| compound | case | method | remark | intrinsic coercive field from the path's steepest slope (forward) [MV/cm] | intrinsic coercive field from the path's steepest slope (backward) [MV/cm] |
|---|---|---|---|---|---|
| polar orthorhombic (Pca21) ZrO2 with Y on 6.25% of the cation sites and compensating vacancies on 1.56% of the O sites | (001) film at -2% biaxial strain, one quasi-random Zr30Y2O63 cell, uniform polarization reversal with oxygen crossing the cation planes, through Pbcm | GGA-PBEsol | the same calculation in r2SCAN+rVV10 missed its lab check; real films switch at far lower fields | 17.1 | 17.9 |
| Hf0.5Zr0.5O2 in space group Pca2₁ (No. 29) | (001) epitaxial film, biaxial strain of -1%, alloy modelled by one Hf16Zr16O64 SQS, spatially uniform switching via a tetragonal structure | r2SCAN meta-GGA | the same calculation in r2SCAN+rVV10 missed its lab check; real films switch at far lower fields | 15.0 | 15.0 |
| polar orthorhombic (Pca21) HfO2 with Be on 3.12% of the cation sites and compensating vacancies on 1.56% of the O sites | stress-free, one quasi-random Hf31BeO63 cell, uniform polarization reversal through the tetragonal structure | DFT-LDA | the same calculation in r2SCAN+rVV10 missed its lab check; the tetragonal structure is distorted; real films switch at far lower fields | 15.7 | 12.8 |
| polar orthorhombic (Pca21) HfO2 with Lu on 6.25% of the cation sites and compensating vacancies on 1.56% of the O sites | stress-free, one quasi-random Hf30Lu2O63 cell, uniform polarization reversal with oxygen crossing the cation planes, through Pbcm | DFT-LDA | the same calculation in r2SCAN+rVV10 missed its lab check; real films switch at far lower fields | 19.7 | 18.7 |
| Lu-doped wurtzite Al0.67Sc0.33N with Lu on 12.5% of cation sites | stress-free, single Al26Sc16Lu6N48 special quasirandom structure, collective polarization reversal through the hexagonal-BN-like intermediate | GGA-PBEsol | the same calculation in r2SCAN+rVV10 missed its lab check; real films switch at far lower fields | 6.8 | 6.5 |
| calcium-doped Hf0.5Zr0.5O2 in the polar Pca2_1 phase, Ca on 3.12% of cation sites with compensating V_O on 1.56% of O sites | (111) epitaxial film, biaxial strain of -2%, alloy modelled by one Zr16Hf15CaO63 SQS, spatially uniform switching via a tetragonal structure | r2SCAN+rVV10 | this method missed its lab check; the tetragonal structure is distorted; real films switch at far lower fields | 9.3 | 7.8 |
| polar orthorhombic (Pca21) HfO2 with Er on 6.25% of the cation sites and compensating vacancies on 1.56% of the O sites | stress-free, one quasi-random Hf30Er2O63 cell, uniform polarization reversal with the polar and spacer layers swapping roles | r2SCAN meta-GGA | the same calculation in r2SCAN+rVV10 missed its lab check; another path to the same state is lower; real films switch at far lower fields | 14.0 | 12.0 |
| B-doped wurtzite Ga0.75Sc0.25N with B on 16.7% of cation sites | stress-free, single Ga28Sc12B8N48 special quasirandom structure, collective polarization reversal through the hexagonal-BN-like intermediate | r2SCAN+rVV10 | this method missed its lab check; real films switch at far lower fields | 25.9 | 25.3 |
| wurtzite ZnO with Cd on 4.17% of the cation sites | stress-free, one quasi-random Zn46Cd2O48 cell, uniform polarization reversal through the layered hexagonal structure | r2SCAN meta-GGA | the same calculation in r2SCAN+rVV10 missed its lab check; real films switch at far lower fields | 19.0 | 19.0 |
| La-doped wurtzite Al0.67Sc0.33N with La on 8.33% of cation sites | uniform switching path through layered-hexagonal, (0001) film, ε_biax = +3%, one quasirandom Al28Sc16La4N48 cell | GGA-PBEsol | the same calculation in r2SCAN+rVV10 missed its lab check; real films switch at far lower fields | 12.9 | 13.1 |
| polar o-Hf0.5Zr0.5O2 co-doped on the cation sublattice with Lu (12.5%) and Nb (12.5%) | at zero stress, one Hf12Zr12Lu4Nb4O64 SQS realization, spatially uniform switching, roles of polar and spacer layers exchanged | r2SCAN meta-GGA | the same calculation in r2SCAN+rVV10 missed its lab check; another path to the same state is lower; real films switch at far lower fields | 9.7 | 11.2 |
| Y-doped wurtzite Al0.75Sc0.25N with Y on 16.7% of cation sites | uniform switching path through layered-hexagonal, (0001) film, ε_biax = +1%, one quasirandom Al28Sc12Y8N48 cell | r2SCAN meta-GGA | the same calculation in r2SCAN+rVV10 missed its lab check; real films switch at far lower fields | 19.3 | 20.0 |
| lead-doped HfO2 in the polar Pca2_1 phase, Pb on 3.12% of cation sites with compensating V_O on 1.56% of O sites | zero stress, one Hf31PbO63 SQS supercell, coherent switching, oxygen moving across the cation planes, Pbcm pathway | r2SCAN meta-GGA | the same calculation in r2SCAN+rVV10 missed its lab check; real films switch at far lower fields | 20.0 | 18.0 |
| In-doped wurtzite GaN with In on 16.7% of cation sites | stress-free, single Ga40In8N48 special quasirandom structure, collective polarization reversal through the hexagonal-BN-like intermediate | GGA-PBEsol | the same calculation in r2SCAN+rVV10 missed its lab check; real films switch at far lower fields | 37.0 | 37.0 |
| Pca21-phase Hf0.5Zr0.5O2 doped with 6.25% Gd and 3.12% Si (cation-site basis) and containing 1.56% compensating O vacancies (O-site basis) | zero stress, one Zr15Hf14Gd2SiO63 SQS supercell, coherent switching, oxygen moving across the cation planes, Pbcm pathway | DFT-LDA | the same calculation in r2SCAN+rVV10 missed its lab check; real films switch at far lower fields | 20.6 | 23.3 |
| strontium-doped HfO2 in the polar Pca2_1 phase, Sr on 3.12% of cation sites with compensating V_O on 1.56% of O sites | (111) epitaxial film, biaxial strain of -2%, alloy modelled by one Hf31SrO63 SQS, spatially uniform switching by oxygen transit through the metal planes, via Pbcm | r2SCAN meta-GGA | the same calculation in r2SCAN+rVV10 missed its lab check; real films switch at far lower fields | 18.9 | 21.3 |
| polar orthorhombic (Pca21) Hf0.5Zr0.5O2 with La on 12.5% of the cation sites and Ta on 12.5% of the cation sites | stress-free, one quasi-random Hf12Zr12La4Ta4O64 cell, uniform polarization reversal through the tetragonal structure | GGA-PBEsol | the same calculation in r2SCAN+rVV10 missed its lab check; the polar phase is strongly distorted; real films switch at far lower fields | 5.9 | 9.0 |
| wurtzite Al0.83Sc0.17N with In on 4.17% of the cation sites | stress-free, one quasi-random Al38Sc8In2N48 cell, uniform polarization reversal through the layered hexagonal structure | r2SCAN+rVV10 | this method missed its lab check; real films switch at far lower fields | 23.4 | 23.4 |
| bismuth-doped Hf0.5Zr0.5O2 in the polar Pca2_1 phase, Bi on 12.5% of cation sites with compensating V_O on 3.12% of O sites | stress-free, one Hf14Zr14Bi4O62 SQS, homogeneous ferroelectric reversal along the tetragonal-mediated path | r2SCAN meta-GGA | the same calculation in r2SCAN+rVV10 missed its lab check; real films switch at far lower fields | 10.2 | 8.7 |
| wurtzite AlN with B on 8.33% of the cation sites | (0001) film at +2% biaxial strain, one quasi-random Al44B4N48 cell, uniform polarization reversal through the layered hexagonal structure | r2SCAN+rVV10 | this method missed its lab check; real films switch at far lower fields | 28.9 | 29.0 |
| polar orthorhombic (space group No. 29) HfO2 with Sn on 3.12% of cation sites and uncompensated V_O on 1.56% of the O sublattice | stress-free, one Hf31SnO63 SQS, homogeneous ferroelectric reversal along the tetragonal-mediated path | r2SCAN meta-GGA | the same calculation in r2SCAN+rVV10 missed its lab check; real films switch at far lower fields | 15.8 | 11.9 |
| Ti-doped polar orthorhombic HfO2 (Pca2₁) with Ti on 3.12% of cation sites | zero stress, one Hf31TiO64 SQS supercell, coherent switching, oxygen moving across the cation planes, Pbcm pathway | r2SCAN+rVV10 | this method missed its lab check; real films switch at far lower fields | 16.9 | 16.9 |
| Sc-doped wurtzite GaN with Sc on 8.33% of cation sites | uniform switching path through layered-hexagonal, (0001) film, ε_biax = +3%, one quasirandom Ga44Sc4N48 cell | GGA-PBEsol | the same calculation in r2SCAN+rVV10 missed its lab check; real films switch at far lower fields | 28.2 | 28.2 |
| polar orthorhombic (Pca21) HfO2 with Y on 6.25% of the cation sites and F on 3.12% of the anion sites | stress-free, one quasi-random Hf30Y2O62F2 cell, uniform polarization reversal with the polar and spacer layers swapping roles | r2SCAN+rVV10 | this method missed its lab check; another path to the same state is lower; real films switch at far lower fields | 17.4 | 12.7 |
| Ti-doped polar orthorhombic HfO2 (Pca2₁) with Ti on 25% of cation sites | at zero stress, one Hf24Ti8O64 SQS realization, spatially uniform switching, roles of polar and spacer layers exchanged | GGA-PBEsol | the same calculation in r2SCAN+rVV10 missed its lab check; real films switch at far lower fields | 9.1 | 11.8 |
| cation-deficient wurtzite Al0.67Sc0.33N with 6.25% of cation sites vacant to compensate Ge on 18.8% of cation sites | stress-free, single Al20Sc16Ge9N48 special quasirandom structure, collective polarization reversal through the hexagonal-BN-like intermediate | r2SCAN+rVV10 | this method missed its lab check; real films switch at far lower fields | 15.7 | 17.9 |
| polar o-HfO2 co-doped on the cation sublattice with Gd (6.25%) and Nb (6.25%) | at zero stress, one Hf28Gd2Nb2O64 SQS realization, spatially uniform switching, roles of polar and spacer layers exchanged | GGA-PBEsol | the same calculation in r2SCAN+rVV10 missed its lab check; another path to the same state is lower; real films switch at far lower fields | 13.8 | 14.3 |
| Mg-doped wurtzite ZnO with Mg on 66.7% of cation sites | stress-free, single Mg32Zn16O48 special quasirandom structure, collective polarization reversal through the hexagonal-BN-like intermediate | r2SCAN+rVV10 | this method missed its lab check; the path passes a structure below both polar states; real films switch at far lower fields | 10.7 | 10.7 |
| wurtzite AlN with In on 16.7% of the cation sites | (0001) film at -1% biaxial strain, one quasi-random Al40In8N48 cell, uniform polarization reversal through the layered hexagonal structure | r2SCAN meta-GGA | the same calculation in r2SCAN+rVV10 missed its lab check; real films switch at far lower fields | 46.4 | 46.1 |
| polar o-ZrO2 co-doped on the cation sublattice with Y (6.25%) and Ta (6.25%) | zero stress, one Zr28Y2Ta2O64 SQS supercell, coherent switching, oxygen moving across the cation planes, Pbcm pathway | r2SCAN meta-GGA | the same calculation in r2SCAN+rVV10 missed its lab check; real films switch at far lower fields | 14.7 | 14.8 |
| polar orthorhombic (Pca21) Hf0.5Zr0.5O2 with Y on 6.25% of the cation sites, Ge on 3.12% of the cation sites and compensating vacancies on 1.56% of the O sites | stress-free, one quasi-random Zr15Hf14Y2GeO63 cell, uniform polarization reversal with the polar and spacer layers swapping roles | DFT-LDA | the same calculation in r2SCAN+rVV10 missed its lab check; real films switch at far lower fields | 9.1 | 7.1 |
| Lu-doped wurtzite Al0.75Sc0.25N with Lu on 4.17% of cation sites | stress-free, single Al34Sc12Lu2N48 special quasirandom structure, collective polarization reversal through the hexagonal-BN-like intermediate | DFT-LDA | the same calculation in r2SCAN+rVV10 missed its lab check; real films switch at far lower fields | 12.7 | 12.0 |